Computed values

SnTe (tin(II) telluride) (space group Pnma, No. 62), uniaxial strain ∥ [010]: +1%, transverse dimensions constant by DFT-HSE06 -> calculated smallest direct gap 0.949 eV; vs lab value: unstrained SnTe (NaCl type, Fm-3m): band gap 0.18 eV (300 K)
ordered Cd₀.₇₅Hg₀.₂₅S₀.₅Se₀.₅ (space group R3m, No. 160), -0.8% equibiaxial strain in (11-20) by DFT (LDA) -> calculated smallest direct gap 0.151 eV
C₆H₈Cl₂N₂Pd (space group P2/c, No. 13), +1% equibiaxial strain in (010) by rVV10 -> calculated smallest direct gap 1.241 eV
Al₃In₃As₄P₂ (space group Cm, No. 8), at 0.5 gigapascals by evGW@r2SCAN -> calculated smallest direct gap 1.906 eV
K2LaNb5O15 (space group P4/mbm), -1.2% biaxial strain in the (001) plane by DFT-r2SCAN -> calculated smallest direct gap 2.737 eV
CS₂ (carbon disulphide) (space group Pnma, No. 62), at 0.5 gigapascals by DD-RSH-CAM -> calculated smallest direct gap 5.632 eV
PbSrK₂I₆ (space group Fm-3m, No. 225) by DD-r2SCANH -> calculated smallest direct gap 4.979 eV
PtHfO₄ (space group Cmmm, No. 65) by DFT-HSE06 -> calculated smallest direct gap 2.224 eV
Cs5AuO2Te (space group P4/mmm), -1.5% uniaxial strain along [001] by DFT-r2SCAN -> calculated smallest direct gap 1.449 eV
sanmartinite (zinc tungstate), +1% equibiaxial strain in (010) by DFT-r2SCAN -> calculated smallest direct gap 3.289 eV
Mg₂BaSi₂O₇ (space group C2/c, No. 15) by r2SCAN+D3(BJ)-ATM+SOC -> calculated smallest direct gap 5.594 eV
Ag3TlZrS4 (space group P-43m), +0.5% biaxial strain in the (001) plane by DFT-r2SCAN -> calculated smallest direct gap 2.760 eV
ordered Mg₀.₅Cd₀.₅S₀.₂₅Se₀.₇₅ (space group P3m1, No. 156) by DFT (LDA) -> calculated smallest direct gap 1.185 eV
Cd3Hg2Se4Te (space group R3m) by HISS+SOC -> calculated smallest direct gap 0.332 eV, hole mass (harmonic mean over directions) 0.172 m_e
Cu₂MgSiSSe₃ (space group Cm, No. 8), -1.6% equibiaxial strain in (001) by MS2 -> calculated smallest direct gap 1.395 eV
In2Ga2P3As (space group Pm) by DFT-HSE06 -> calculated smallest direct gap 0.907 eV
AgInSe₂ (silver indium diselenide) (space group P4₂/m, No. 84), uniaxial strain ∥ [100]: +1%, transverse dimensions constant by DFT-HSE06 -> calculated smallest direct gap 3.561 eV, hole mass (harmonic mean over directions) 1.150 m_e, energy relative to the unstrained cell 0.062 meV/atom, uniaxial stress, positive in tension 0.076 GPa; vs lab value: unstrained AgInSe2 (chalcopyrite, I-42d): band gap 1.24 eV
Xe (xenon) (space group P6₃/mmc, No. 194) by DD-r2SCANH -> calculated smallest direct gap 10.01 eV; vs lab value: Xe (solid, Fm-3m): band gap 9.28 eV (exciton absorption spectrum)
GaBi₃S₃Te₃ (space group Pm, No. 6), +2.4% equibiaxial strain in (001) by GW (G0W0@r2SCAN) -> calculated smallest direct gap 1.194 eV, median energy of the optical transitions 3.493 eV
In3Ga3AsP5 (space group Pm) by HSEsol -> calculated smallest direct gap 1.638 eV
TaVP2O10 (space group P4mm), at 4 GPa by WC -> calculated smallest direct gap 1.790 eV
Ga₆TeSe₂S₃ (space group P3m1, No. 156) by SCAN+rVV10 -> calculated smallest direct gap 0.233 eV
BiLaPb₂O₆ (space group C2/m, No. 12) by GW (G0W0@r2SCAN) -> calculated smallest direct gap 3.010 eV
Na2BrI, sheet, on the lattice of Ag2BrI by HSEsol -> calculated smallest direct gap 4.373 eV